First-principles data

Task: estimate the r2SCAN with HSE06 band edges result for As incorporated on the Al sublattice in monoclinic ordered Ga0.125Al0.875N (Cm) (an ordered alloy, on the 2a site with 4 N neighbours at a mean 1.90 Å) (remark: such peaks were too low in GaN).
Answer: emission peak if radiative (hole capture at charge 0) 1.77 eV

Q: What does r2SCAN with HSE06 band edges give for B incorporated on the N sublattice in α-Si3N4 (on the 2a site with 3 Si neighbours at a mean 1.73 Å) (remark: such peaks were too low in GaN)?
A: The emission peak if radiative (hole capture at charge -1) is 2.77 eV.

Q: What does r2SCAN with HSE06 band edges give for Cu incorporated on the Ti sublattice in tetragonal perovskite BaTiO3 (remark: the perfect host is probably unstable at 0 K; such peaks were too low in GaN; this method missed its lab check on levels)?
A: The emission peak if radiative (electron capture at charge -1) is 1.12 eV.

Q: What does r2SCAN with HSE06 band edges give for Pb incorporated on the Si sublattice in α-quartz SiO2 (P3221) (remark: such peaks were too low in GaN)?
A: The emission peak if radiative (hole capture at charge -1) is 3.42 eV.

Task: estimate the r2SCAN+rVV10 with HSE06 band edges result for the B interstitial in orthorhombic As1 Ge1 Se1 (Pnna) (remark: a lower state may be missing; such peaks were too low in GaN).
Answer: emission peak if radiative (hole capture at charge -1) 1.24 eV

Q: What does r2SCAN with HSE06 band edges give for interstitial K in hexagonal La2O3 (P-3m1) (remark: a lower state may be missing; such peaks were too low in GaN)?
A: The emission peak if radiative (hole capture at charge 0) is 4.24 eV.

Q: What does r2SCAN with HSE06 band edges + a polaron self-interaction correction give for Zn incorporated on the Y sublattice in cubic Y2O3 (Ia-3) (on the 24d site with 6 O neighbours at a mean 2.28 Å) (remark: such peaks were too low in GaN; this method missed its lab check on levels)?
A: The emission peak if radiative (electron capture at charge 0) is 3.16 eV.

Q: What does r2SCAN with HSE06 band edges give for P on N's site in Si2ON2 (Cmc21) (remark: such peaks were too low in GaN)?
A: The emission peak if radiative (hole capture at charge -2) is 2.67 eV.

Q: What does r2SCAN with HSE06 band edges give for Sr on C's site in 4H-SiC (P63mc) (on the 2a site with 4 Si neighbours at a mean 1.89 Å) (remark: a lower state may be missing; an unsure finite-size correction; such peaks were too low in GaN)?
A: The emission peak if radiative (hole capture at charge +2) is 1.34 eV.

Task: estimate the r2SCAN with HSE06 band edges result for the Cl interstitial in β-Ga2O3 (C2/m) (remark: a lower state may be missing; such peaks were too low in GaN).
Answer: emission peak if radiative (hole capture at charge -1) 1.18 eV

Q: What does r2SCAN with HSE06 band edges give for Hf incorporated on the Ga sublattice in CuAu-I Ga0.5Al0.5As (an ordered alloy) (remark: such peaks were too low in GaN; this method missed its lab check on levels)?
A: The emission peak if radiative (hole capture at charge 0) is 1.35 eV.

Q: What does r2SCAN with HSE06 band edges + a polaron self-interaction correction give for B on Dy's site in Dy2O3 (Ia-3) (on the 8a site with 6 O neighbours at a mean 2.28 Å) (remark: such peaks were too low in GaN)?
A: The emission peak if radiative (electron capture at charge +1) is 3.04 eV.

Task: estimate the r2SCAN with HSE06 band edges result for Ni incorporated on the Ti sublattice in anatase (TiO2) (remark: such peaks were too low in GaN; this method missed its lab check on levels).
Answer: emission peak if radiative (hole capture at charge -2) 1.07 eV

Q: What does r2SCAN with HSE06 band edges give for Bi incorporated on the In sublattice in rhombohedral Ga1 In1 O4 Zn1 (R3m) (remark: a charge may not be stable; such peaks were too low in GaN)?
A: The emission peak if radiative (electron capture at charge +2) is 0.71 eV.

Task: estimate the r2SCAN with HSE06 band edges result for the W interstitial in wurtzite GaN (P63mc) (remark: a lower state may be missing; an unsure finite-size correction; a charge may not be stable; such peaks were too low in GaN).
Answer: emission peak if radiative (electron capture at charge +3) 0.68 eV

Q: What does r2SCAN with HSE06 band edges give for Hf on Be's site in wurtzite BeO (P63mc) (remark: an unsure finite-size correction; such peaks were too low in GaN)?
A: The emission peak if radiative (hole capture at charge +1) is 4.72 eV.